Crystal & Space group & Functional & Result \\
\hline
RbHgRhF6 & P312 & DFT-r2SCAN & Bader partial charge averaged over Rb sites 0.94 e; Bader partial charge averaged over Hg sites 1.29 e; Bader partial charge averaged over Rh sites 1.69 e; Bader partial charge averaged over F sites -0.65 e \\
CsTb2Ag3Se5 & Cmcm & r2SCAN+rVV10 & Bader partial charge averaged over Cs sites 0.79 e; Bader partial charge averaged over Ag sites 0.25 e; Bader partial charge averaged over Tb sites 1.87 e; Bader partial charge averaged over Se sites -1.06 e \\